Simulation summary

Task: estimate the PBE0-D3(BJ) result for gaseous Zn(nPr)2.
Answer: μ 0.16 D, HOMO energy, E<sub>HOMO</sub> -6.50 eV, calculated HOMO-LUMO energy gap 6.24 eV, ZPVE 487.8 kJ mol⁻¹, standard absolute molar entropy, 298 K 422 J/(mol K) and harmonic IR peak position of the most intense band 3091 cm^-1

Q: What does ωB97M-V without VV10//ωB97X-D3(BJ) give for gaseous Fe(CO)3(NMe3) (name: tricarbonyl(trimethylamine)iron)?
A: The molecular dipole moment is 6.50 D.

Q: What does PBE0-D3(BJ) give for gaseous Mo(thd)3 (thd: 2,2,6,6-tetramethyl-3,5-heptanedionato)?
A: The μ is 0.46 D, the HOMO energy, E<sub>HOMO</sub> is -4.80 eV, the calculated HOMO-LUMO energy gap is 3.08 eV, the ZPVE is 2226.7 kJ mol⁻¹, the standard absolute molar entropy, 298 K is 1117 J/(mol K) and the harmonic IR peak position of the most intense band is 1603 cm^-1.

Q: What does ωB97X-D3(BJ) give for gaseous MoO(NH2)(OH)Br2?
A: The molecular dipole moment is 2.38 D.

Task: estimate the PBE0-D3(BJ) result for gaseous [Nb(OMe)5]2.
Answer: μ 0.87 D, HOMO energy, E<sub>HOMO</sub> -7.29 eV, calculated HOMO-LUMO energy gap 6.28 eV, ZPVE 1107.8 kJ mol⁻¹, standard absolute molar entropy, 298 K 904 J/(mol K) and harmonic IR peak position of the most intense band 1161 cm^-1

Task: estimate the scalar-relativistic r2SCAN result for the S–W pair (neutral atoms, isolated) (lowest electronic state found, positive if the W end is positive).
Answer: μ(R = 0.25 Å) -0.70 D, μ(R = 0.3 Å) -2.31 D, μ(R = 0.35 Å) -1.82 D, μ(R = 0.4 Å) -3.87 D, μ(R = 0.45 Å) -3.01 D and μ(R = 0.5 Å) -2.77 D

Q: What does ωB97M-V without VV10//ωB97X-D3(BJ) give for gaseous AlMe2(OSiMe3) (name: dimethyl(trimethylsiloxo)aluminium)?
A: The molecular dipole moment is 0.55 D.

Q: What does ωB97X-D3(BJ) give for gaseous Mo(N(CH3)2)3(CH3O)?
A: The molecular dipole moment is 1.34 D.